DFT results

[r²SCAN+rVV10] Fm-3m SrF2(111) on Fd-3m C(110): interfacial dipole = -1.10 eV